DFT results

Calculations on the (100) surface of CaHfIr (P4/nmm) (11.2 Å film) with DFT-PBEsol yield an electronic DOS in a window of about ±0.2 eV centered on the Fermi energy of 1.000 states/eV per atom. With DFT-HSE06, we obtain for the (100) surface of Ru2NiCuAl4 (I4mm, tetragonal) (6.0-Å-thick slab) an electronic DOS in a window of about ±0.2 eV centered on the Fermi energy of 0.412 states/eV per atom. Calculations on the (001) surface of RuFeIr3 (C2/m) (10.2 Å film) with DFT-r2SCAN (remark: doubtful) yield an electronic DOS in a window of about ±0.2 eV centered on the Fermi energy of 0.949 states/eV per atom, a spin polarisation of the electronic states near the Fermi level of -7.10 % and a maximum spin magnetic moment on a single atom of 2.874 μB. With DFT-PBEsol, we obtain for Zr3Rh2NiGa3 (P-62m) an electronic DOS in a window of about ±0.2 eV centered on the Fermi energy of 0.541 states/eV per atom, a polycrystalline shear modulus in the Voigt-Reuss-Hill approximation of 69.59 GPa, a VRH Young's modulus of 182.8 GPa, a second-order elastic constant C11 of 256.4 GPa, a second-order elastic constant C12 of 106.3 GPa and a second-order elastic constant C13 of 136.6 GPa. Calculations on the (101) surface of Ta5W (P4/mmm, tetragonal) (12.4-Å-thick slab) with WC yield an electronic DOS in a window of about ±0.2 eV centered on the Fermi energy of 1.102 states/eV per atom. With DFT-PBEsol, we obtain for the (11-20) surface of CaCu3 (R-3m) (4.1 Å film) (remark: doubtful) an electronic DOS in a window of about ±0.2 eV centered on the Fermi energy of 0.363 states/eV per atom. With DFT-r2SCAN, we obtain for SrNiCu2 (R-3m, rhombohedral) an electronic DOS in a window of about ±0.2 eV centered on the Fermi energy of 0.470 states/eV per atom and a mean Fermi velocity ⟨vF⟩ of 5.168 10⁵ m/s. With DFT-HSE06, we obtain for a (010) surface slab of Zr3Pt3ZnAl2 (approximately 12 Å in thickness, {10-10}-oriented in the parent hexagonal frame, copper in place of the outermost platinum) an electronic DOS in a window of about ±0.2 eV centered on the Fermi energy of 0.475 states/eV per atom. With r2SCAN+rVV10, we obtain for V4Cr (R-3m) an electronic DOS in a window of about ±0.2 eV centered on the Fermi energy of 1.301 states/eV per atom. Calculations on the (010) surface of PdIn2 (Fddd, orthorhombic) (7.4-Å-thick slab) with DFT-PBEsol yield an electronic DOS in a window of about ±0.2 eV centered on the Fermi energy of 0.443 states/eV per atom. With DFT-PBEsol, we obtain for Pt5Cu4 (I4/mmm) an electronic DOS in a window of about ±0.2 eV centered on the Fermi energy of 0.942 states/eV per atom. With DFT-PBEsol, we obtain for a (010) surface slab of Ta2NbAsP2 (thickness ≈ 15 Å, indexed as {10-10} in the underlying hexagonal cell) an electronic DOS in a window of about ±0.2 eV centered on the Fermi energy of 0.380 states/eV per atom. Calculations on the (100) surface of Ca2Pd6Sb (C2/m) (14.2 Å film) with DFT-HSE06 yield an electronic DOS in a window of about ±0.2 eV centered on the Fermi energy of 0.393 states/eV per atom. Calculations on the (100) surface of MoRu (C2) (3.5 Å film) with vdW-DF-cx yield an electronic DOS in a window of about ±0.2 eV centered on the Fermi energy of 1.171 states/eV per atom. Calculations on the (110) surface of CoPtNi3Al3 (P4mm) (10.0 Å film) with BEEF-vdW yield an electronic DOS in a window of about ±0.2 eV centered on the Fermi energy of 0.647 states/eV per atom. With r2SCAN+D3(BJ), we obtain for a free-standing 2D crystal of NbTi2SnS8 (C2, monoclinic) (N = 2 layers) an electronic DOS in a window of about ±0.2 eV centered on the Fermi energy of 0.343 states/eV per atom. With HISS, we obtain for Co3Ni2Ag (P-6m2, hexagonal) an electronic DOS in a window of about ±0.2 eV centered on the Fermi energy of 0.304 states/eV per atom, a spin polarisation of the electronic states near the Fermi level of -33.06 % and a maximum spin magnetic moment on a single atom of 2.085 μB. With DFT-PBEsol, we obtain for the (10-10) surface of Ti3N (R-3c, rhombohedral) (4.4-Å-thick slab) an electronic DOS in a window of about ±0.2 eV centered on the Fermi energy of 0.971 states/eV per atom. With DFT-PBEsol, we obtain for the (010) surface of V3W3Mo (P-1, triclinic) (12.6-Å-thick slab) an electronic DOS in a window of about ±0.2 eV centered on the Fermi energy of 0.878 states/eV per atom. Calculations on the (101) surface of Hf4FeSi (P4/mcc, tetragonal) (4.1-Å-thick slab) with DFT (LDA) yield an electronic DOS in a window of about ±0.2 eV centered on the Fermi energy of 1.148 states/eV per atom. With DFT (LDA), we obtain for the (001) surface of ZrPtGe (Pnma) (3.8 Å film) an electronic DOS in a window of about ±0.2 eV centered on the Fermi energy of 0.986 states/eV per atom. With DFT-PBEsol, we obtain for the (110) surface of Cr2FeAl (F-43m, cubic) (8.0-Å-thick slab) (remark: doubtful) an electronic DOS in a window of about ±0.2 eV centered on the Fermi energy of 0.875 states/eV per atom, a spin polarisation of the electronic states near the Fermi level of -35.81 % and a maximum spin magnetic moment on a single atom of 2.387 μB. With HSE12s, we obtain for the (001) surface of Ba3Sr (Cmcm) (10.3 Å film) an electronic DOS in a window of about ±0.2 eV centered on the Fermi energy of 1.139 states/eV per atom. Calculations on Y4ZnAl3 (P4/mmm, tetragonal) with HSEsol yield an electronic DOS in a window of about ±0.2 eV centered on the Fermi energy of 0.354 states/eV per atom. Calculations on the (010) surface of Sr2Au3Ag (Cm, monoclinic) (7.1-Å-thick slab) with r2SCAN+SOC yield an electronic DOS in a window of about ±0.2 eV centered on the Fermi energy of 0.381 states/eV per atom. Calculations on the (10-10) surface of HfNiAuAl (P-3m1) (3.7 Å film) with DFT-HSE06 yield an electronic DOS in a window of about ±0.2 eV centered on the Fermi energy of 0.523 states/eV per atom. With DFT-PBEsol, we obtain for the (100) surface of Au2Cu2Sn (P4/mbm, tetragonal) (3.5-Å-thick slab) (remark: doubtful) an electronic DOS in a window of about ±0.2 eV centered on the Fermi energy of 0.371 states/eV per atom. With HSE03, we obtain for the (110) surface of Nb2MnPd (P4/mmm, tetragonal) (8.1-Å-thick slab) an electronic DOS in a window of about ±0.2 eV centered on the Fermi energy of 0.564 states/eV per atom. With BEEF-vdW, we obtain for the (110) surface of Sc2SbTe (P4/mmm) (11.6 Å film) an electronic DOS in a window of about ±0.2 eV centered on the Fermi energy of 0.606 states/eV per atom. With r2SCAN+rVV10, we obtain for TaPt2S2Se4 (Cm, monoclinic) an electronic DOS in a window of about ±0.2 eV centered on the Fermi energy of 0.425 states/eV per atom. Calculations on Nb2RhS6 (C2/m, monoclinic) with rVV10 yield an electronic DOS in a window of about ±0.2 eV centered on the Fermi energy of 0.314 states/eV per atom. Calculations on the (100) surface of Fe8Al2Si (C2/m) (10.0 Å film) with HISS yield an electronic DOS in a window of about ±0.2 eV centered on the Fermi energy of 0.233 states/eV per atom, a spin polarisation of the electronic states near the Fermi level of 4.79 % and a maximum spin magnetic moment on a single atom of 3.237 μB.